| compound | case | theory | remark | result |
|---|---|---|---|---|
| an adlayer of NH2 on Ru(0001) | 1.02 nm² cell | rev-vdW-DF2 | lies above a mixture of thinner and denser layers in rev-vdW-DF2 | work function (5.9 per nm²) 3.20 eV; mean Bader charge per adsorbate (5.9 per nm²) -0.37 e |
| Mo(110) + 28.6 H/nm² (adsorbed on the bare surface) | 0.84 nm² supercell | RPBE//r2SCAN+rVV10 | a rebuilt layer, which a real surface needn't reach; r2SCAN+rVV10 missed its lab check on level shifts | work function 4.93 eV; change in work function from the unmodified surface 0.55 eV |